First-principles data

With r²SCAN+rVV10, we obtain for CaO(100) on AgInO₂(011̄2) an ideal work of separation of 1.43 J m⁻², a shortest interfacial contact distance of 2.25 Å and an interface dipole (ID) of -1.83 eV.
With r²SCAN+rVV10, we obtain for BaSnF₆(112̄0) on LaCuO₂(011̄2) an ideal work of separation of 0.552 J m⁻², a shortest interfacial contact distance of 2.60 Å and an interface dipole (ID) of 0.318 eV.
Calculations on the ZnS₁₋ₓTeₓ (x = 0.5)/AlAs₁₋ₓPₓ (x = 0.5) heterojunction grown on GaAs₀.₇₁P₀.₂₉(110) with HSE06+SOC yield a valence band lineup (first layer measured from the second layer) of 0.256 eV, a calculated energy gap of the first layer of 2.21 eV and a calculated energy gap of the second layer of 2.05 eV.
Calculations on PdCoO₂(011̄2) on NaCl(110), fit 3 with r²SCAN+rVV10 yield a shortest interfacial contact distance of 2.36 Å and an interface dipole (ID) of 0.901 eV.
With r²SCAN+rVV10, we obtain for Co₂FeAl(100) on Ba₂SnO₄(001) (remark: this method failed a lab check: work of separation) an ideal work of separation of 1.40 J m⁻².
With r²SCAN+rVV10, we obtain for Ba5As3Br [P63/mcm] a shear modulus of 10 GPa and a Young's modulus of 28 GPa.
Calculations on InTaO₄(010) with a Fe₂O₃(101̄1) overlayer with r²SCAN+rVV10 with HSE06 band edges yield a valence band lineup (film measured from the substrate) of 1.06 eV and a conduction band lineup (film measured from the substrate) of -0.861 eV.
Calculations on Cu(110) on ZnSnF₆(011̄2) with r²SCAN+rVV10 (remark: this method failed a lab check: work of separation) yield an ideal work of separation of 0.498 J m⁻².
With r²SCAN+rVV10 with HSE06 band edges, we obtain for CaSnF₆(011̄2) with a BiTaO₄(010) overlayer a valence band lineup (film measured from the substrate) of 5.55 eV and a conduction band lineup (film measured from the substrate) of 1.79 eV.
Calculations on Mo₂C(101) on TiO₂(100) (P4₂/mnm), fit 3 with r²SCAN+rVV10 yield a shortest interfacial contact distance of 2.04 Å and an interface dipole (ID) of -1.43 eV.
With r²SCAN, we obtain for TiVO₃ [R3̄] a max. atomic moment of 1.86 μB, a magnetisation μ0M of 0.00 T and an energetic preference for ferromagnetism over the lowest-lying alternative ordering of -286 meV per magnetic atom.
With r²SCAN+rVV10, we obtain for CuMnAs(100) on Cu₃AsS₄(010) a shortest interfacial contact distance of 2.30 Å and an interface dipole (ID) of -0.554 eV.
Calculations on BaS(100) with a NaCl(100) overlayer with r²SCAN+rVV10 with HSE06 band edges yield a valence band lineup (film measured from the substrate) of -2.51 eV and a conduction band lineup (film measured from the substrate) of 1.11 eV.
With r²SCAN+rVV10 with HSE06 band edges, we obtain for TiC(100) on NaBr(100) (remark: this method failed a lab check: a barrier's change between two metals on one substrate) a Schottky barrier height for electrons of 2.31 eV and a Schottky barrier height for holes of 3.03 eV.
Calculations on Ge(110) with a Li₂S(110) overlayer, fit 3 with r²SCAN+rVV10 with HSE06 band edges yield a valence band lineup (film measured from the substrate) of -3.22 eV and a conduction band lineup (film measured from the substrate) of 0.430 eV.
Calculations on Os(0001)/rock salt-type NbC(001) with r²SCAN+rVV10 yield an ideal work of separation of 3.69 J m⁻², a work of adhesion (capped at twice the metal surface energy) of 3.69 J m⁻², an equilibrium contact angle of 89.3 degrees and an interfacial distance of 1.27 Å.
With r²SCAN, we obtain for the (110) Zr₃P surface [I4̄] an E_vac − EF of 3.17 eV.
Calculations on Fm-3m YSb(100) on F-43m GaSb(100) with r²SCAN+rVV10 yield a shortest interfacial contact distance of 2.91 Å and an interface dipole (ID) of -0.440 eV.
With r²SCAN+rVV10 with HSE06 band edges, we obtain for Bi₂O₂Se(112) with a Ba₂ZrS₄(110) overlayer a valence band lineup (film measured from the substrate) of -0.0649 eV and a conduction band lineup (film measured from the substrate) of 0.349 eV.
Calculations on LiBr(100) on monoclinic Ga₂O₃(100) with r²SCAN+rVV10 yield an ideal work of separation of 0.312 J m⁻², a shortest interfacial contact distance of 2.06 Å and an interface dipole (ID) of 0.0611 eV.
Calculations on RuGa₂(001) on CaCd₂Sb₂(0001) with r²SCAN+rVV10 yield an ideal work of separation of 1.43 J m⁻², a shortest interfacial contact distance of 2.69 Å and an interface dipole (ID) of 0.892 eV.
Calculations on the (210) surface of ErIr2Pt [P4/mmm] with GGA-PBEsol yield an E_surf of 2.15 J m⁻².
With r²SCAN+rVV10, we obtain for P-6m2 WC(11-20) on P63/mmc Zr2InN(0001) an ideal work of separation of 4.97 J m⁻², a shortest interfacial contact distance of 2.19 Å and a contact potential difference of 0.171 eV.
Calculations on Ruddlesden-Popper Ba2SnO4 [I4/mmm] with r²SCAN yield a magnetic moment per atom of 0.00 Bohr magnetons per atom.